DFT results

With r2SCAN+U, we obtain for MgCrP2O7 [P-1] a ratio of bulk modulus to shear modulus of 1.45, a longitudinal sound velocity vL of 6.25 km s⁻¹, a vt of 3.74 km s⁻¹, a Debye velocity of 4.14 km s⁻¹, a T_Debye of 543 K and a theoretical minimum κL of 1.5 W/mK.
Calculations on Na4Ce3BiS8 [R-3m] with r2SCAN yield a V/N of 24.7 Å³/atom.